Computed values

* diffusion of Si along the Σ11 (113)[1-10] symmetric tilt GB in fcc Al: RPBE (remark: the same calculation in r2SCAN missed its lab check) energy of substitutional Si relative to the lowest-energy Si configuration there 0.00 eV, energy of the Si–vacancy complex on Al sites above the most stable Si configuration there 0.53 eV, interstitial or interstitialcy Si defect energy, with the most stable Si state there as zero 0.90 eV